1. Ba3HfPb2O9 (P4/mmm), neutral Ba vacancy (site 1 of 2), 30-atom cell: SCAN N(E) within ~0.4 eV of E_F 0.658 states/eV per atom
2. trigonal NbMoCN (P3m1, trigonal): DFT (PBE) N(E) within ~0.4 eV of E_F 0.353 states/eV per atom
3. rhombohedral PtPd2Ni (R3m, rhombohedral): DFT (LDA) (remark: doubtful) N(E) within ~0.4 eV of E_F 1.399 states/eV per atom
4. tetragonal CsOs2O6 (I4_1/amd, tetragonal), K dopant on a Cs site, 1 in every 4 substituted: DFT (PBEsol) N(E) within ~0.4 eV of E_F 0.591 states/eV per atom
5. hexagonal NbWTe4 (P-6m2, hexagonal), neutral W-on-Nb antisite, 24-site supercell: DFT (r2SCAN) (remark: doubtful) N(E) within ~0.4 eV of E_F 0.307 states/eV per atom
6. silver subfluoride (Ag2F), Au dopant on an Ag site, 1 in every 18 substituted: DFT (PBEsol) N(E) within ~0.4 eV of E_F 0.123 states/eV per atom
7. rhombohedral ZrTa4C5 (R-3m, rhombohedral), N dopant on a C site (site 2 of 3), 1 in every 20 substituted: DFT (r2SCAN) N(E) within ~0.4 eV of E_F 0.280 states/eV per atom
8. BaSrRu2O6 (Amm2), neutral O interstitial, 30-atom cell: DFT (PBEsol) N(E) within ~0.4 eV of E_F 0.560 states/eV per atom
9. triclinic B4N2AsP (P1, triclinic), C dopant on a N site (site 1 of 2), x_C = 25%: GFN1-xTB (tight binding) N(E) within ~0.4 eV of E_F 0.090 states/eV per atom
10. monoclinic ZrTiH4 (C2/m, monoclinic), W dopant on a Zr site, 1 in every 4 substituted: vdW-DF-C09 N(E) within ~0.4 eV of E_F 0.433 states/eV per atom
11. trigonal Sn2GeGa5 (P3m1, trigonal): DFT (r2SCAN) N(E) within ~0.4 eV of E_F 0.411 states/eV per atom
12. trigonal NbWMo (P3m1, trigonal), Ag dopant on a Mo site, x_Ag = 16.7%: rSCAN N(E) within ~0.4 eV of E_F 0.633 states/eV per atom